DFT results

interstitial H in amorphous Sn-Zn oxide (Sn:Zn = 1:1), 155-atom sample no. 5 by r2SCAN + transition-state theory (remark: a learned potential made the glass; the activation energy is too high, to judge by measurements on In-Ga-Zn oxides) => Ea of defect diffusion in charge state +1, 100–400 °C 1.16 eV, common logarithm of the pre-exponential diffusion constant D₀ in cm² s⁻¹, charge state +1, 100 to 400 °C -1.7